First-principles data

Task: estimate the DFT (PBEsol) result for Bi_Sb in Mg2NiRhSb2 (C2/c) (on 1 of 8 sublattice sites).
Answer: substitution energy E_sub 0.6 eV

Q: What does PET-OMat-S (machine-learned potential) give for Cu_Ni in NiSe (nickel selenide) (R-3m) (on 1 of 14 sublattice sites) (remark: doubtful: it includes the strain energy of another functional's geometry)?
A: The substitution energy E_sub is 0.4 eV.